First-principles data

* isolated Ti(ads) at step B (triangular microfacet) of Hf(0001): transition-state theory on PBEsol (remark: the same calculation in r2SCAN+rVV10 missed its lab check on barriers; functionals disagree on its spin; only a scale, as the barrier is under 3 kT) rate per path of hopping along the step's foot (25 °C) 9.5e+11 s⁻¹, rate per path of hopping along the step's foot (100 °C) 1.1e+12 s⁻¹, rate per path of hopping along the step's foot (250 °C) 1.4e+12 s⁻¹, rate per path of hopping along the step's foot (400 °C) 1.5e+12 s⁻¹
* Si(100)-(2×1) slab with one OH at the same end of every dimer in a row and one H at the opposite end, S atom (in Cl2S, which has no bond to the surface; bonded to 2 Cl) of reacted SOCl2 (split into Cl2S (with no bond to the surface) and O (on Si)), coverage 0.85 × 10¹⁴ cm⁻²: PBEsol ΔSCF on r²SCAN+rVV10 geometries (remark: not checked against measurements; the surface is metastable, as it has a lower form; other products may be lower; less sure, as electrons probably drifted into a level that the hole pulls down; a charge-transfer final state, so the main line may lie higher) core-level S 2p3/2 binding-energy shift (relative to S bonded to O and 2 Cl in gaseous SOCl2) -5.45 eV
* SiCl<sub>2</sub>OCH<sub>3</sub>* dissociation into CH<sub>3</sub>O* + SiCl<sub>2</sub>* on the silicon-terminated (210) surface of HfSi (b < c < a setting): harmonic transition-state theory on rev-vdW-DF2 (remark: this method missed its lab check on barriers) log10 of the forward rate constant in s⁻¹ (200 °C) 7.2, log10 of the forward rate constant in s⁻¹ (300 °C) 8.3, log10 of the forward rate constant in s⁻¹ (400 °C) 9.1, log10 of the backward rate constant in s⁻¹ (300 °C, per site at unit coverages) 8.0
* Al<sub>0.25</sub>Ga<sub>0.75</sub>N coherently grown on (0001)-oriented GaN, Al atom (bonded to 3 N at 1.86 Å; 2.1 Å from the defect's centre; 0.9 Å into the Al0.25Ga0.75N from the interface at the N face (000-1) of GaN) at an N vacancy (charge +1; 1.6 Å into the Al0.25Ga0.75N from the interface at the N face (000-1) of GaN) in a stack: HSE06 ΔSCF (remark: atoms' shifts narrowly missed their lab check; one small model of the interface; the alloy is an ordered stand-in; the frozen core made Al's shifts 12% off in test molecules) core-level Al 2p binding-energy shift (relative to the mean line inside the Al0.25Ga0.75N without the defect) 0.81 eV
* H adsorbed on clean Ru(10-10), coverage 1.1 nm⁻², reaction 1/2 H2(g) → H(surface), 0.92 nm² supercell: RPBE//r²SCAN+rVV10 (remark: r2SCAN+rVV10 missed its lab check; r2SCAN+rVV10's magnetism here may be an artefact) mean reaction energy (from zero up to this coverage) -0.42 eV
* transition state for the abstraction channel leading to TaCl<sub>4</sub> + GeH<sub>3</sub>Cl in the gas-phase reaction of TaCl<sub>5</sub> with GeH<sub>3</sub>, S = 1/2 pathway: ωB97X-D3(BJ) Ta-Cl distance (breaking bond) 2.40 Å, Ta-Cl Mayer bond order (breaking bond) 0.90, Ge-Cl distance (forming bond) 2.84 Å, Ge-Cl Mayer bond order (forming bond) 0.20
* aqueous [B(C2H4NO2)(C2H5NO2)(OH)2], tetrahedral, singlet, ligand bound by 1 amine N and 1 carboxyl O, protonated at amine N; ligand, in any protonation state: glycinate: B3LYP-D4/C-PCM with no outer waters bond length from B to the ligand's carboxyl O 1.542 Å, bond length from B to the ligand's amine N 1.620 Å, bond length from B to hydroxide 1.424 Å
* half a monolayer of O in threefold-hollow sites on W(110), 2×1, band of the W-O stretch of O bonded to Hf and three W (the 3rd highest in wavenumber of 3 such; one mode per cell) at the reacting site after the step HfCl4 → HfCl3* + Cl*, 1.1 nm² surface cell: r²SCAN+rVV10 (remark: the product may have lower forms) mean length of the stretching bonds 2.264 Å, Cartesian force constant between the bond's two atoms (along the bond) 1.8 eV/Å², share of the named motion in the band 76 %
* hydroxylated m-HfO<sub>2</sub>(-111) (2.3 terminal OH nm⁻², 2.3 bridging OH nm⁻²), reaction O-H* + SiH2(NHtBu)2 → O-SiH2(NHtBu)* + tBuNH2 (first ligand exchange), cell area 1.31 nm²: r²SCAN+rVV10 zero-point correction to the reaction energy (from the separated reactants to the separated products) 0.04 eV
* Mn replacing Ni at the Σ7 (321) symmetric tilt boundary about [-111] in CsCl-type NiAl, solute at its minimum-energy site, area per solute 0.92 nm²: r2SCAN meta-GGA shortest Mn-Al distance from the solute 2.49 Å, shortest Mn-Ni distance from the solute 2.58 Å, Bader charge of the Mn solute -0.15 e, Hirshfeld magnetic moment of the Mn solute 3.49 μB, Voronoi volume of the Mn solute 14.2 Å³
* ZnO(0001) (wurtzite, hydroxylated, 5.6 bridging OH/nm²), surface O atom (bonded to H and Zn, and to Al of the adsorbate; donating an H bond to O; 0.6 Å above the adsorbate-free surface's top heavy atom; one of 2 alike) beside reacted AlCl3 (split into AlCl2 (on O and Zn) and Cl (on Zn)), coverage 0.92 × 10¹⁴ cm⁻²: PBEsol ΔSCF on r²SCAN+rVV10 geometries (remark: its lab check passed, but had no case like this; the slab has an unscreened polarization field; the slab's own field lowers the top's lines by roughly 0.2 eV against the substrate's; other products may be lower) core-level O 1s binding energy (from the vacuum level of the adsorbate-free surface, calibrated to one measured line) 534.97 eV, core-level O 1s binding-energy shift (relative to the substrate's own line) 1.44 eV
* HfZrO4 (space group Pc), N on O's site next to Ta on Hf's site, polar orthorhombic phase, Hf and Zr in alternate (001) planes, charge -1, spin 1/2, on the O site with 2 Hf and 2 Zr at a mean 2.19 Å, about C1 symmetry, nucleus: O with 1 Hf at 2.13 Å, 2 Zr at 2.13 to 2.19 Å and 1 Ta at 2.24 Å, 2.24 Å from the atom with the most spin: PBEsol on HSE06 geometries isotropic ¹⁷O hyperfine coupling a 0.43 MHz, axial ¹⁷O hyperfine coupling b (A∥ = a + 2b) -4.01 MHz, quadrupole coupling eQVzz/h of ¹⁷O 0.76 MHz, net spin on the atom (in its Voronoi cell) 0.047 electrons
* reactant-side complex (gas-phase silylation, WOF<sub>4</sub> + SiH<sub>2</sub>Cl<sub>2</sub> → WO(SiHCl<sub>2</sub>)F<sub>3</sub> + HF), in the singlet electronic state: PBE0-D3(BJ)//ωB97X-D3(BJ) (remark: not checked against measurements) enthalpy at 298 K relative to the separated reactants -24.5 kJ/mol
* amorphous SiO<sub>2</sub> with a surface OH density of 4.1 nm⁻², Cl atom (in ClOP; bonded to P) of the adsorbed product of the step O-H* + O-POCl2* → (O)2POCl* + HCl (earlier: POCl3 binds at O-H and loses Cl as HCl), coverage 0.69 × 10¹⁴ cm⁻²: PBEsol ΔSCF on r²SCAN+rVV10 geometries (remark: not checked against measurements; one small patch, and a learned potential made the glass; the surface is metastable, as it has a lower form; the product may have lower forms) core-level Cl 2p3/2 binding-energy shift (relative to Cl bonded to P in gaseous POCl3) -0.63 eV
* borosilicate glass (Si<sub>30</sub>B<sub>8</sub>O<sub>72</sub> model, Si:B = 15:4), reaction B-O + HCl → B-Cl + H-O of one molecule with one B-O bond, at a representative 1.36 Å B–O bond, attacked B coordinated by 3 O, leaving O by 1 B and 1 Si, B–O–Si angle 149°: r²SCAN+rVV10 (remark: this method missed its lab check on reaction energies; the glass is a bond-switching model; the attacked bond doesn't fully break) reaction energy (from the free gas and the empty glass, negative if favourable) 0.46 eV
* V_O+H near the interface of Al<sub>2</sub>O<sub>3</sub> and As-terminated In<sub>0.5</sub>Ga<sub>0.5</sub>As(001), depth 1.0 Å into a-Al<sub>2</sub>O<sub>3</sub> above interface 1, the upper In<sub>0.5</sub>Ga<sub>0.5</sub>As(001) face with As termination: TASK (remark: one site in one model; a metastable level in HSE06; the same calculation in HSE06 missed its lab check) transition level above valence band of In0.5Ga0.5As (0/-1) 0.30 eV
* perovskite-type CaTiO<sub>3</sub>/CaHfO<sub>3</sub> superlattice with (001) interfaces, alternating layers 1 and 1 cation planes thick, mechanically free: r²SCAN+rVV10 (remark: not checked against measurements) energy relative to 0.5 perovskite CaTiO3 + 0.5 perovskite CaHfO3 64.1 meV per formula unit
* fcc Cu Σ7 (111) twist boundary with Ta, replacing Cu, 0.86 solute atoms per nm²: r2SCAN meta-GGA (remark: the solute changed the boundary's structure) shortest Ta-Cu distance 2.52 Å, Bader charge of the Ta solute 1.17 e, expansion normal to the boundary, relative to the clean one 0.03 Å
* aqueous half-reaction [Cu(C<sub>6</sub>H<sub>5</sub>O)(H<sub>2</sub>O)<sub>5</sub>]⁺ + e⁻ → [Cu(C<sub>6</sub>H<sub>5</sub>O)(H<sub>2</sub>O)] + 4 H<sub>2</sub>O, ligand, in any protonation state: phenolate: ωB97M-V/C-PCM//B3LYP-D4 with no outer waters and a literature proton hydration energy (remark: the same calculation in ωB97M-V/SMD missed its lab check) standard reduction potential vs SHE 0.68 V
* gaseous RhF, name: rhodium monofluoride: binary-encounter-Bethe (BEB) theory on G0W0 levels//ωB97X-D3(BJ) (remark: not checked against measurements) electron-impact ionization rate coefficient (Maxwellian electrons, kT = 2 eV) 3.6e-16 m³/s, electron-impact ionization rate coefficient (Maxwellian electrons, kT = 3 eV) 2.5e-15 m³/s, electron-impact ionization rate coefficient (Maxwellian electrons, kT = 5 eV) 1.4e-14 m³/s, electron-impact ionization rate coefficient (Maxwellian electrons, kT = 10 eV) 6.3e-14 m³/s
* mono-H diamond(100)-(2×1), one H per dimer atom, etch step (*C)CH3 + H(g) → *C• + CH4(g) (H• breaking the last C-C back bond; once the site has reacted with 2 H2), 1.01 nm² supercell: ωB97M-V//r²SCAN+rVV10 with a CCSD(T) cluster correction (remark: not checked against measurements) adsorption energy before reaction (negative if bound) 0.00 eV
* cubic Y<sub>2</sub>O<sub>3</sub> (yttria) (space group No. 206), bixbyite-type, [110] tensile loading, all other stress components relaxed: DFT (PBEsol) true tensile stress (at 1% tensile strain) 1.73 GPa, true tensile stress (at 2.5% tensile strain) 4.19 GPa, true tensile stress (at 5% tensile strain) 8.00 GPa, true tensile stress (at 7.5% tensile strain) 11.4 GPa, true tensile stress (at 10% tensile strain) 14.4 GPa, true tensile stress (at 12.5% tensile strain) 16.8 GPa
* (110) face of InAs with no preadsorbed species, etch step Cl2(g) → Cl (on 1 As) + Cl (on 1 In) (Cl2 breaking its Cl-Cl bond), cell area 1.57 nm²: HSE06-D3(BJ)//r²SCAN+rVV10 (remark: its k-points omit Γ, so the gap may be too wide) calculated gap of the thin slab with its surface states (before the step) 1.99 eV, highest occupied level of the slab (before the step, relative to vacuum) -5.54 eV, lowest unoccupied level of the slab (before the step, relative to vacuum) -3.55 eV, calculated gap of the thin slab with its surface states (with the products adsorbed) 1.98 eV
* wurtzite aluminum nitride, C<sub>N</sub>-S<sub>N</sub> pair, charge +1, spin 1/2, about Cs symmetry, nucleus: Al with 3 N at 1.88 to 1.90 Å and 1 C at 1.94 Å, 1.94 Å from the atom with the most spin, mean of 2 alike: HSE06 hybrid DFT quadrupole coupling eQVzz/h of ²⁷Al -4.55 MHz, field-gradient asymmetry η 0.88, net spin on the atom (in its Voronoi cell) 0.004 electrons, net s spin on the atom (in its PAW sphere) -0.003 electrons, net p spin on the atom (in its PAW sphere) -0.004 electrons, net d spin on the atom (in its PAW sphere) 0.004 electrons
* clean C54 TiSi<sub>2</sub>(001) surface, surface Si atom (bonded to 2 Si and 4 Ti, and to P of the adsorbate; 0.1 Å below the adsorbate-free surface's top heavy atom; one of 2 alike) beside reacted PCl3 (split into P (on Si and Ti) and 3 × Cl (on Ti)), coverage 0.64 × 10¹⁴ cm⁻²: r²SCAN ΔSCF on r²SCAN+rVV10 geometries (remark: its lab check passed, but had no case like this; the thin slab distorts; the surface is metastable, as it has a lower form; other products may be lower) core-level Si 2p3/2 binding energy (from the Fermi level, calibrated to one measured line) 99.35 eV, core-level Si 2p3/2 binding-energy shift (relative to the substrate's own line) 0.37 eV, initial-state part of the Si 2p3/2 shift (relative to the substrate's own line) 0.36 eV, final-state (screening) part of the Si 2p3/2 shift (relative to the substrate's own line) 0.01 eV
* one Ga atom on free-standing graphene with a six-atom hole (one ring) whose 6 rim atoms each carry one F: RPBE on r²SCAN+rVV10 geometries (remark: not checked against measurements; a trap on the path costs more to leave) barrier to pass through the sheet from where it lands 0.41 eV
* interstitial hydrogen in amorphous indium hafnium oxide (In:Hf = 5:1), Δμ = 0 relative to ½H<sub>2</sub>, E<sub>F</sub> = CBM, sample 1 with 155 atoms: HSE06 hybrid DFT (remark: a learned potential made the glass; the activation energy is too high, to judge by measurements on In-Ga-Zn oxides) lowest formation energy plus long-range migration barrier (charge +1) 0.30 eV
* near-interface Si dangling bond (back bonds: 2 Si, 1 O) in HfO<sub>2</sub> on Si(001), 0.4 Å into the Si from interface 1, the upper (001) face of Si against HfO2, total charge 0, reaction: Si-F + H2O → Si-OH + HF: r2SCAN meta-GGA (remark: one path at one site in one model; an end point may not be fully relaxed; more than one step, with one saddle converged; not checked against measurements) energy of the transition state relative to the neutral passivated site alone and H2O in the gas 0.65 eV
* the reaction SiH3Cl* → SiH3* + Cl* on Ni/Si-terminated NiSi(111) precovered with 1.9 acac per nm², 1.54 nm² cell, acac: acetylacetonate: harmonic transition-state theory on optB88-vdW//rev-vdW-DF2 (remark: the same calculation in rev-vdW-DF2 missed its lab check on clean surfaces' barriers; getting through the layer probably has a higher barrier) log10 of the forward rate constant in s⁻¹ (200 °C) 8.1, log10 of the forward rate constant in s⁻¹ (300 °C) 8.6, log10 of the forward rate constant in s⁻¹ (400 °C) 9.0, log10 of the backward rate constant in s⁻¹ (300 °C, per site at unit coverages) -0.2, log10 of the reaction probability per collision from the gas (300 °C, if the layer doesn't block it) -2.3
* reaction Ir(EtCp)(chd)* → Ir(chd)* + (EtCp)* on Ir(211) precovered with 5.5 H per nm², 1.82 nm² cell, chd: 1,3-cyclohexadiene: optB88-vdW//rev-vdW-DF2 (remark: the same calculation in rev-vdW-DF2 missed its lab check on clean surfaces' barriers; an adsorbate's ring lies on the surface, and has nearly left its metal) activation barrier from the adsorbed reactant 0.16 eV
* amorphous InGaZnO4 with 6.9 OH per nm², band of the Si-H stretch of SiH2 bonded to two O (the higher in wavenumber of 2 such; one mode per cell) at the reacting site after the step O-H* + O-SiH2(NHtBu)* → (O)2SiH2* + tBuNH2 (earlier: SiH2(NHtBu)2 binds at O-H and loses NHtBu as tBuNH2), 1.2 nm² cell: rev-vdW-DF2 (remark: one small patch, and a learned potential made the glass; the product may have lower forms) mean length of the stretching bonds 1.493 Å
* hydrogenated amorphous silicon carbonitride (SiCN:H) with 21% H (modelled as Si46N32C26H28), one CH4 molecule, at one cell's bottleneck, in a ring of 10 Si, 6 C and 4 N atoms, centred 1.82 Å from the nearest atom of the undisturbed glass, closest contact H to H 1.73 Å: r²SCAN on r²SCAN+rVV10 geometries (remark: not checked against measurements; the glass is a bond-switching model; for the intact gas, which may also react with the glass) barrier to permeation (highest point of the easiest path through the glass, relative to the free gas) 1.28 eV